Q: What does r2SCAN meta-GGA give for tetragonal Pt9ZnIn2 [P4/mmm, No. 123]?
A: The DOS within ~0.4 eV of E_F is 0.675 states/eV per atom.

Task: estimate the DFT (PBEsol) result for an In-on-Ag substitution (6-fold site) in triclinic BaAg2Bi2 [P-1, No. 2] (substitution level 1/12).
Answer: DOS within ~0.4 eV of E_F 0.262 states/eV per atom

Q: What does DFT (PBEsol) give for tetragonal W4Co8NiPt3 [I4/mmm, No. 139]?
A: The DOS within ~0.4 eV of E_F is 0.984 states/eV per atom and the ΔE_mix vs. P4/mmm WCo2Pt and P4/mmm WCo2Ni is 2.372 meV atom⁻¹.

Task: estimate the DFT (PBEsol) result for Mn substituting for Ta in TaCo2 [Fd-3m] (25% Mn).
Answer: DOS within ~0.4 eV of E_F 1.350 states/eV per atom, spin polarisation near the Fermi level -21.81 %, total spin magnetic moment of the cell 6.946 Bohr magnetons and largest single-site spin moment (m_max) 3.049 Bohr magnetons